First-principles data

Formula  Space group  Case  Functional  Isomer shift (IS) at the Sn site relative to CaSnO3 or SnO2 [mm/s]  Nuclear quadrupole splitting of Sn [mm/s]  Principal EFG component Vzz at the Sn site [×10²¹ V/m²]  η of the EFG at Sn
MgTi4SnC2  P-6m2  119Sn Mössbauer effect  DFT-r2SCAN  2.05  2.51  -30.3  0.00
Mg2Rh3Sn  Cmmm  119Sn Mössbauer effect  DFT-r2SCAN  1.27  -0.57  6.58  0.47
ordered Sn0.25Ge0.75Se  Pmn2_1  119Sn Mössbauer effect  r2SCAN+rVV10  3.33  1.27  -14.8  0.46
La2Ir3Sn  R-3m  119Sn Mössbauer spectrum  DFT-r2SCAN  1.40  0.30  -3.64  0.00
Mg3GaSn2  C2/c  119Sn Mössbauer effect  DFT-r2SCAN  2.38  -1.11  13.2  0.28
Ba2AuSn  P2_1/m  119Sn Mössbauer effect  DFT-r2SCAN  1.99  1.02  -12.3  0.13
Ba2SnVO6  I4/mmm  119Sn Mössbauer effect  DFT-r2SCAN  0.10  -0.67  8.07  0.00
Cs4YbSn3Se9  R3  119Sn Mössbauer effect  r2SCAN+rVV10  1.67  -0.85  9.19  0.88